H/Ru(0001) (1 ML, fcc hollow), surface Ru atom (bonded to H and 9 Ru, and to C of the adsorbate; level with the adsorbate-free surface's top heavy atom) beside reacted 3-hexyne (turned into C6H11 (with H from the slab, on H and Ru)), coverage 0.99 per nm² by r²SCAN+rVV10 (remark: other products may be lower) → bonded Ru–H distance 1.82 Å, shortest Ru-Ru bond distance 2.61 Å, maximum bond distance r$_{max}$(Ru–Ru) 2.76 Å, r(Ru_surf–C_ads) 2.17 Å
clean RuAl(110), surface Ru atom (bonded to H, 6 Al and 4 Ru; level with the adsorbate-free surface's top heavy atom; one of 2 alike) beside reacted SiH4 (split into SiH2 (on Ru) and 2 × H (on Ru)), coverage 1.00 per nm² by r²SCAN+rVV10 (remark: other products may be lower) → bonded Ru–H distance 1.86 Å, shortest Ru-Al bond distance 2.56 Å, longest Ru–Al bond 2.61 Å, shortest Ru-Ru bond distance 2.94 Å, maximum bond distance r$_{max}$(Ru–Ru) 3.01 Å